Calculated properties

Calculations on Ca3Au7Si2 (P2/m) with DFT-r2SCAN yield an Im ε_inter at ħω = 0.5 eV of 38, an Im ε_inter at ħω = 0.75 eV of 25, an Im ε_inter at ħω = 1 eV of 22, an Im ε_inter at ħω = 1.25 eV of 20, an Im ε_inter at ħω = 1.5 eV of 20 and an Im ε_inter at ħω = 2 eV of 17.
With DFT-r2SCAN, we obtain for the calcium cobalt carbide Ca2Co5C4 (No. 69) an Im ε_inter at ħω = 3 eV of 12 and an Im ε_inter at ħω = 5 eV of 8.8.
Calculations on the strontium yttrium selenide SrYSe2 (No. 166) with r2SCAN+rVV10 yield an Im ε_inter at ħω = 0.5 eV of 0.88, an Im ε_inter at ħω = 0.75 eV of 1.1, an Im ε_inter at ħω = 1 eV of 8.2, an Im ε_inter at ħω = 1.25 eV of 3.1, an Im ε_inter at ħω = 1.5 eV of 1.7 and an Im ε_inter at ħω = 2 eV of 1.1.
Calculations on YRhSn (Pnma) with DFT-r2SCAN yield an Im ε_inter at ħω = 0.5 eV of 45, an Im ε_inter at ħω = 0.75 eV of 33, an Im ε_inter at ħω = 1 eV of 28, an Im ε_inter at ħω = 1.25 eV of 24, an Im ε_inter at ħω = 1.5 eV of 15 and an Im ε_inter at ħω = 2 eV of 17.
With DFT-r2SCAN, we obtain for Sc4CuGaAl2 intermetallic (No. 166) an Im ε_inter at ħω = 3 eV of 14 and an Im ε_inter at ħω = 5 eV of 7.4.
Calculations on ScSn2 intermetallic (No. 65) with DFT-r2SCAN yield an Im ε_inter at ħω = 3 eV of 17 and an Im ε_inter at ħω = 5 eV of 8.6.
With DFT-r2SCAN, we obtain for Sr2Cu2Ga intermetallic (No. 71) an Im ε_inter at ħω = 0.5 eV of 33, an Im ε_inter at ħω = 0.75 eV of 46, an Im ε_inter at ħω = 1 eV of 36, an Im ε_inter at ħω = 1.25 eV of 25, an Im ε_inter at ħω = 1.5 eV of 18 and an Im ε_inter at ħω = 2 eV of 11.
With DFT-r2SCAN, we obtain for HfPdAl intermetallic (No. 190) an Im ε_inter at ħω = 3 eV of 14 and an Im ε_inter at ħω = 5 eV of 11.
With DFT-r2SCAN, we obtain for Ti3Co4Ga (R-3m) an Im ε_inter at ħω = 0.5 eV of 45, an Im ε_inter at ħω = 0.75 eV of 23, an Im ε_inter at ħω = 1 eV of 13, an Im ε_inter at ħω = 1.25 eV of 12, an Im ε_inter at ħω = 1.5 eV of 12 and an Im ε_inter at ħω = 2 eV of 29.
Calculations on Sc5Ag intermetallic (No. 123) with DFT-r2SCAN yield an Im ε_inter at ħω = 3 eV of 8.7 and an Im ε_inter at ħω = 5 eV of 3.7.
With DFT-r2SCAN, we obtain for Ti2TaAuC (P4/mmm) an Im ε_inter at ħω = 0.5 eV of 19, an Im ε_inter at ħω = 0.75 eV of 22, an Im ε_inter at ħω = 1 eV of 23, an Im ε_inter at ħω = 1.25 eV of 26, an Im ε_inter at ħω = 1.5 eV of 22 and an Im ε_inter at ħω = 2 eV of 23.
With DFT-r2SCAN, we obtain for CaLaNi4In2 intermetallic (No. 25) an Im ε_inter at ħω = 3 eV of 11 and an Im ε_inter at ħω = 5 eV of 5.6.